Computed values

DFT (LDA) run on intermetallic Ag₆InAl (112̄0) (space group R3̄, no. 148), 3.8 Å film finished: work function Φ = 4.74 eV
PET-OMat-S (machine-learned potential) run on Zn₄Cd₂S₃Se₃ (space group P3m1, no. 156), neutral Zn vacancy defect (site 4 of 4), 48-atom cell, from the pure elements finished: energy of formation = 2.88 eV
hybrid DFT (HSE06) run on In₃Ga₂Te₅ (indium gallium telluride) (space group I4/mmm, no. 139), (110) surface plane, 9.1 Å film (remark: doubtful: it includes the strain energy of another functional's geometry) finished: surface energy σ = 0.21 J/m²
DFT-PBEsol run on InGaAlP₃ (indium gallium aluminum phosphide) (space group Pm, no. 6), Sb dopant on a Ga site (site 1 of 2), 1 in 4 (remark: doubtful) finished: substitution energy = 2.37 eV
DFT (r2SCAN) run on KAg₃Te₂ (potassium silver telluride) (space group C2/m, no. 12), (110) surface plane, 4.3 Å film finished: surface energy σ = 0.32 J/m²
DFT-PBEsol run on intermetallic ScNi₂Al (110) (space group Fm3̄m, no. 225), 6.3 Å film finished: surface energy σ = 1.67 J/m²
SG4 run on TiMoAlN (titanium molybdenum aluminum nitride) (space group P3̄m1, no. 164), neutral Al on the Ti site, 32-atom cell, from the pure elements (remark: doubtful: it includes the strain energy of another functional's geometry) finished: energy of formation = 1.98 eV
hybrid DFT (HSE06) run on Heusler InPd₂Ti (110), 11.2 Å film finished: calculated E_g = 0.00 eV
DFT-PBEsol run on gadolinium aluminate (space group Imma, no. 74), neutral Al vacancy defect, 40-atom cell finished: net spin magnetization integrated over the cell = 53 Bohr magnetons, max. atomic spin moment m_s = 6.848 Bohr magnetons
hybrid DFT (HSE06) run on intermetallic Nb₅Au₂ (space group I4/mmm, no. 139), neutral Au on the Nb site (next to 14 Nb), 35-atom cell finished: electronic density of states near the Fermi level (within about 0.4 eV) = 0.631 states/eV per atom
TASK run on Al3PAs2 (space group I-4m2), (100) surface, 6.0 Å film finished: EA = 4.84 eV
DFT-PBEsol run on intermetallic Zr₂Zn₃Al₃ (space group Pmmm, no. 47), Hf dopant on a Zr site, 1 in 8 finished: substitution energy = 0.35 eV
DFT (LDA) run on GeBiTe3 (space group P-31m) (remark: doubtful: the gap is so narrow that the bands may be inverted) finished: average electron effective mass = 0.07 m₀
DFT (r2SCAN) run on KBa₃Nb₄O₁₂ (potassium barium niobium oxide) (space group P4/mmm, no. 123), neutral Nb vacancy defect, 40-atom cell finished: average nearest-neighbor outward relaxation at the defect site = 0.217 angstrom, greatest distance moved by any host atom = 0.292 angstrom
PET-OMat-S+D3(BJ) (machine-learned potential) run on indium(III) bromide (space group C2/m, no. 12), atomically thin sheet, 1 layer finished: cleaving energy = 0.18 J/m²
hybrid DFT (HSE06) run on Ge₂Te₃ (space group P3̄1m, no. 162) (remark: doubtful: it includes the strain energy of another functional's geometry) finished: formation energy from the elements = -0.03 eV per atom